Computed values

Task: estimate the Boltzmann equation in r2SCAN+U result for V2CdO4 (I41/a, #88) (temperature: 300) (remark: without scattering by spins).
Answer: κl,avg (300 K, phonon BTE, r2SCAN+U) 10.85 W m⁻¹ K⁻¹, lowest directional κL at 300 K (r2SCAN+U, phonon BTE) 10.49 W m⁻¹ K⁻¹ and r2SCAN+U Boltzmann-transport phonon thermal conductivity anisotropy factor (highest/lowest direction) at T = 300 K 1.05

Q: What does Boltzmann equation in r2SCAN+U give for CuNaO2 (C2/m, #12) (temperature: 300)?
A: The κl,avg (300 K, phonon BTE, r2SCAN+U) is 19.05 W m⁻¹ K⁻¹, the lattice thermal conductivity κl along the lowest-conductivity direction, calculated with r²SCAN+U at 300 K is 5.66 W m⁻¹ K⁻¹, the ratio of the largest to the smallest principal lattice thermal conductivity at 300 K in r2SCAN with a Hubbard U correction is 7.3, the mean relative phonon linewidth at 300 K (r2SCAN+U) is 1.8 % and the relative contribution of phonon coherences to the lattice thermal conductivity at 300 K (BTE, r2SCAN+U) is 1.17 %.

Q: What does Boltzmann equation in r2SCAN+U give for CuBe3AlO5 (R3m) (temperature: 300, grain: 20)?
A: The κl,avg (300 K, phonon BTE, r2SCAN+U) is 87.55 W m⁻¹ K⁻¹, the lowest directional κL at 300 K (r2SCAN+U, phonon BTE) is 34.07 W m⁻¹ K⁻¹, the r2SCAN+U Boltzmann-transport phonon thermal conductivity anisotropy factor (highest/lowest direction) at T = 300 K is 3.35, the average phonon linewidth-to-frequency ratio at 300 K from the Boltzmann transport equation with r2SCAN+U is 0.56 %, the relative contribution of phonon coherences to the lattice thermal conductivity at 300 K (BTE, r2SCAN+U) is 0.21 % and the r2SCAN+U direction-averaged lattice thermal conductivity κL for 20 nm grains at 300 K is 23.0 W m⁻¹ K⁻¹.

Q: What does Boltzmann equation in r2SCAN+U give for inverse spinel Al2NiO4 (Imma, #74) (temperature: 300) (remark: without scattering by spins)?
A: The κl,avg (300 K, phonon BTE, r2SCAN+U) is 38.43 W m⁻¹ K⁻¹, the lattice thermal conductivity κl along the lowest-conductivity direction, calculated with r²SCAN+U at 300 K is 37.5 W m⁻¹ K⁻¹ and the r2SCAN+U Boltzmann-transport phonon thermal conductivity anisotropy factor (highest/lowest direction) at T = 300 K is 1.05.

Q: What does Boltzmann equation in r2SCAN+U give for monoclinic CuO (C2/c, #15) (temperature: 300) (remark: without scattering by spins)?
A: The κl,avg (300 K, phonon BTE, r2SCAN+U) is 48.38 W m⁻¹ K⁻¹, the lattice thermal conductivity κl along the lowest-conductivity direction, calculated with r²SCAN+U at 300 K is 30.66 W m⁻¹ K⁻¹ and the ratio of the largest to the smallest principal lattice thermal conductivity at 300 K in r2SCAN with a Hubbard U correction is 2.2.
Experiment gives it a thermal conductivity of 17.7 W/(m K) (ceramic, 310.9 K).

Task: estimate the Boltzmann equation in r2SCAN+U result for TiLaSbO6 (P312, #149) (temperature: 300).
Answer: κl,avg (300 K, phonon BTE, r2SCAN+U) 5.15 W m⁻¹ K⁻¹, lowest directional κL at 300 K (r2SCAN+U, phonon BTE) 4.48 W m⁻¹ K⁻¹, r2SCAN+U Boltzmann-transport phonon thermal conductivity anisotropy factor (highest/lowest direction) at T = 300 K 1.22, average phonon linewidth-to-frequency ratio at 300 K from the Boltzmann transport equation with r2SCAN+U 1.90 % and relative contribution of phonon coherences to the lattice thermal conductivity at 300 K (BTE, r2SCAN+U) 4.60 %

Task: estimate the Boltzmann equation in r2SCAN+U result for Ni2ZnSeO6 (R-3, #148) (temperature: 300) (remark: without scattering by spins).
Answer: κl,avg (300 K, phonon BTE, r2SCAN+U) 5.98 W m⁻¹ K⁻¹, lattice thermal conductivity κl along the lowest-conductivity direction, calculated with r²SCAN+U at 300 K 2.51 W m⁻¹ K⁻¹ and ratio of the largest to the smallest principal lattice thermal conductivity at 300 K in r2SCAN with a Hubbard U correction 3.1

Q: What does Boltzmann equation in r2SCAN+U give for V2MnF6 (C2/m, #12) (temperature: 300) (remark: without scattering by spins)?
A: The κl,avg (300 K, phonon BTE, r2SCAN+U) is 7.96 W m⁻¹ K⁻¹, the lattice thermal conductivity κl along the lowest-conductivity direction, calculated with r²SCAN+U at 300 K is 3.53 W m⁻¹ K⁻¹ and the ratio of the largest to the smallest principal lattice thermal conductivity at 300 K in r2SCAN with a Hubbard U correction is 3.8.

Q: What does Boltzmann equation in r2SCAN+U give for Fe2LiF6 (P42nm, #102) (temperature: 300, grain: 50) (remark: without scattering by spins)?
A: The κl,avg (300 K, phonon BTE, r2SCAN+U) is 3.26 W m⁻¹ K⁻¹, the lowest directional κL at 300 K (r2SCAN+U, phonon BTE) is 2.75 W m⁻¹ K⁻¹, the r2SCAN+U Boltzmann-transport phonon thermal conductivity anisotropy factor (highest/lowest direction) at T = 300 K is 1.28 and the r2SCAN+U direction-averaged lattice thermal conductivity κL for 50 nm grains at 300 K is 2.5 W m⁻¹ K⁻¹.

Q: What does Boltzmann equation in r2SCAN+U give for 3R-InCuO2 (temperature: 300, grain: 50)?
A: The κl,avg (300 K, phonon BTE, r2SCAN+U) is 30.43 W m⁻¹ K⁻¹, the lowest directional κL at 300 K (r2SCAN+U, phonon BTE) is 26.51 W m⁻¹ K⁻¹, the r2SCAN+U Boltzmann-transport phonon thermal conductivity anisotropy factor (highest/lowest direction) at T = 300 K is 1.44, the average phonon linewidth-to-frequency ratio at 300 K from the Boltzmann transport equation with r2SCAN+U is 1.10 %, the relative contribution of phonon coherences to the lattice thermal conductivity at 300 K (BTE, r2SCAN+U) is 0.35 % and the r2SCAN+U direction-averaged lattice thermal conductivity κL for 50 nm grains at 300 K is 10.6 W m⁻¹ K⁻¹.

Task: estimate the Boltzmann equation in r2SCAN+U result for MoMg3Cu4O8 (R-3m, #166) (temperature: 300, grain: 50).
Answer: κl,avg (300 K, phonon BTE, r2SCAN+U) 3.18 W m⁻¹ K⁻¹, lowest directional κL at 300 K (r2SCAN+U, phonon BTE) 2.93 W m⁻¹ K⁻¹, r2SCAN+U Boltzmann-transport phonon thermal conductivity anisotropy factor (highest/lowest direction) at T = 300 K 1.25, average phonon linewidth-to-frequency ratio at 300 K from the Boltzmann transport equation with r2SCAN+U 5.48 % and r2SCAN+U direction-averaged lattice thermal conductivity κL for 50 nm grains at 300 K 2.8 W m⁻¹ K⁻¹

Q: What does Boltzmann equation in r2SCAN+U give for V3CrRbO8 (Cm, #8) (temperature: 300) (remark: without scattering by spins)?
A: The κl,avg (300 K, phonon BTE, r2SCAN+U) is 7.57 W m⁻¹ K⁻¹, the lattice thermal conductivity κl along the lowest-conductivity direction, calculated with r²SCAN+U at 300 K is 4.29 W m⁻¹ K⁻¹ and the ratio of the largest to the smallest principal lattice thermal conductivity at 300 K in r2SCAN with a Hubbard U correction is 3.2.

Q: What does Boltzmann equation in r2SCAN+U give for Co2NiSrO6 (Cmcm, #63) (temperature: 300)?
A: The κl,avg (300 K, phonon BTE, r2SCAN+U) is 35.80 W m⁻¹ K⁻¹, the lattice thermal conductivity κl along the lowest-conductivity direction, calculated with r²SCAN+U at 300 K is 7.49 W m⁻¹ K⁻¹, the ratio of the largest to the smallest principal lattice thermal conductivity at 300 K in r2SCAN with a Hubbard U correction is 7.2, the mean relative phonon linewidth at 300 K (r2SCAN+U) is 0.4 % and the relative contribution of phonon coherences to the lattice thermal conductivity at 300 K (BTE, r2SCAN+U) is 1.20 %.

Task: estimate the Boltzmann equation in r2SCAN+U result for NiKO2 (C2/m, #12) (temperature: 300) (remark: without scattering by spins).
Answer: κl,avg (300 K, phonon BTE, r2SCAN+U) 5.74 W m⁻¹ K⁻¹, lattice thermal conductivity κl along the lowest-conductivity direction, calculated with r²SCAN+U at 300 K 1.59 W m⁻¹ K⁻¹ and ratio of the largest to the smallest principal lattice thermal conductivity at 300 K in r2SCAN with a Hubbard U correction 7.8

Q: What does Boltzmann equation in r2SCAN+U give for anatase (TiO2) (temperature: 300)?
A: The κl,avg (300 K, phonon BTE, r2SCAN+U) is 11.63 W m⁻¹ K⁻¹, the lattice thermal conductivity κl along the lowest-conductivity direction, calculated with r²SCAN+U at 300 K is 7.11 W m⁻¹ K⁻¹, the ratio of the largest to the smallest principal lattice thermal conductivity at 300 K in r2SCAN with a Hubbard U correction is 2, the mean relative phonon linewidth at 300 K (r2SCAN+U) is 3.4 % and the relative contribution of phonon coherences to the lattice thermal conductivity at 300 K (BTE, r2SCAN+U) is 5.28 %.
Experiment gives TiO2 (anatase, I41/amd) a thermal conductivity of 5.7 W/(m K) (300 nm polycrystalline sputtered film, through-thickness, electrical conductivity below 3 S/m, pulsed light heating thermoreflectance).

Q: What does Boltzmann equation in r2SCAN+U give for V2Si4O11 (P1, #1) (temperature: 300) (remark: without scattering by spins)?
A: The κl,avg (300 K, phonon BTE, r2SCAN+U) is 9.43 W m⁻¹ K⁻¹, the lattice thermal conductivity κl along the lowest-conductivity direction, calculated with r²SCAN+U at 300 K is 4.94 W m⁻¹ K⁻¹ and the ratio of the largest to the smallest principal lattice thermal conductivity at 300 K in r2SCAN with a Hubbard U correction is 2.6.

Q: What does Boltzmann equation in r2SCAN+U give for CuRb3O2 (P21/c, #14) (temperature: 300)?
A: The κl,avg (300 K, phonon BTE, r2SCAN+U) is 0.77 W m⁻¹ K⁻¹, the lowest directional κL at 300 K (r2SCAN+U, phonon BTE) is 0.70 W m⁻¹ K⁻¹, the r2SCAN+U Boltzmann-transport phonon thermal conductivity anisotropy factor (highest/lowest direction) at T = 300 K is 1.23, the mean relative phonon linewidth at 300 K (r2SCAN+U) is 7.6 % and the relative coherence contribution to the lattice thermal conductivity at 300 K (r2SCAN+U) is 38 %.

Q: What does Boltzmann equation in r2SCAN+U give for MgTiB2O6 (R-3, #148) (temperature: 300)?
A: The κl,avg (300 K, phonon BTE, r2SCAN+U) is 13.63 W m⁻¹ K⁻¹, the lowest directional κL at 300 K (r2SCAN+U, phonon BTE) is 10.21 W m⁻¹ K⁻¹, the r2SCAN+U Boltzmann-transport phonon thermal conductivity anisotropy factor (highest/lowest direction) at T = 300 K is 1.50, the average phonon linewidth-to-frequency ratio at 300 K from the Boltzmann transport equation with r2SCAN+U is 0.95 % and the relative contribution of phonon coherences to the lattice thermal conductivity at 300 K (BTE, r2SCAN+U) is 2.47 %.

Q: What does Boltzmann equation in r2SCAN+U give for Co6CaO12 (C2/m, #12) (temperature: 300) (remark: without scattering by spins)?
A: The κl,avg (300 K, phonon BTE, r2SCAN+U) is 28.96 W m⁻¹ K⁻¹, the lattice thermal conductivity κl along the lowest-conductivity direction, calculated with r²SCAN+U at 300 K is 3.37 W m⁻¹ K⁻¹ and the ratio of the largest to the smallest principal lattice thermal conductivity at 300 K in r2SCAN with a Hubbard U correction is 13.8.

Task: estimate the Boltzmann equation in r2SCAN+U result for LiAgCo2O4 (P63/mmc) (temperature: 300).
Answer: κl,avg (300 K, phonon BTE, r2SCAN+U) 35.72 W m⁻¹ K⁻¹, lattice thermal conductivity κl along the lowest-conductivity direction, calculated with r²SCAN+U at 300 K 8.95 W m⁻¹ K⁻¹, ratio of the largest to the smallest principal lattice thermal conductivity at 300 K in r2SCAN with a Hubbard U correction 5.5, mean relative phonon linewidth at 300 K (r2SCAN+U) 1.0 % and relative contribution of phonon coherences to the lattice thermal conductivity at 300 K (BTE, r2SCAN+U) 0.00 %

Q: What does Boltzmann equation in r2SCAN+U give for CuCmO2 (R-3m, #166) (temperature: 300, grain: 50) (remark: without scattering by spins)?
A: The κl,avg (300 K, phonon BTE, r2SCAN+U) is 4.67 W m⁻¹ K⁻¹, the lowest directional κL at 300 K (r2SCAN+U, phonon BTE) is 4.61 W m⁻¹ K⁻¹, the r2SCAN+U Boltzmann-transport phonon thermal conductivity anisotropy factor (highest/lowest direction) at T = 300 K is 1.04 and the r2SCAN+U direction-averaged lattice thermal conductivity κL for 50 nm grains at 300 K is 3.1 W m⁻¹ K⁻¹.

Q: What does Boltzmann equation in r2SCAN+U give for Ag2BiNi2V3O12 (I41/acd) (temperature: 300) (remark: without scattering by spins)?
A: The κl,avg (300 K, phonon BTE, r2SCAN+U) is 1.06 W m⁻¹ K⁻¹, the lowest directional κL at 300 K (r2SCAN+U, phonon BTE) is 1.05 W m⁻¹ K⁻¹ and the r2SCAN+U Boltzmann-transport phonon thermal conductivity anisotropy factor (highest/lowest direction) at T = 300 K is 1.02.

Task: estimate the Boltzmann equation in r2SCAN+U result for AuCu3O2 (R-3m, #166) (temperature: 300).
Answer: κl,avg (300 K, phonon BTE, r2SCAN+U) 2.67 W m⁻¹ K⁻¹, lowest directional κL at 300 K (r2SCAN+U, phonon BTE) 2.02 W m⁻¹ K⁻¹, r2SCAN+U Boltzmann-transport phonon thermal conductivity anisotropy factor (highest/lowest direction) at T = 300 K 1.48, average phonon linewidth-to-frequency ratio at 300 K from the Boltzmann transport equation with r2SCAN+U 4.25 % and relative contribution of phonon coherences to the lattice thermal conductivity at 300 K (BTE, r2SCAN+U) 7.38 %

Q: What does Boltzmann equation in r2SCAN+U give for AlCrB2O6 (R-3, #148) (temperature: 300) (remark: without scattering by spins)?
A: The κl,avg (300 K, phonon BTE, r2SCAN+U) is 41.06 W m⁻¹ K⁻¹, the lattice thermal conductivity κl along the lowest-conductivity direction, calculated with r²SCAN+U at 300 K is 37.1 W m⁻¹ K⁻¹ and the r2SCAN+U Boltzmann-transport phonon thermal conductivity anisotropy factor (highest/lowest direction) at T = 300 K is 1.16.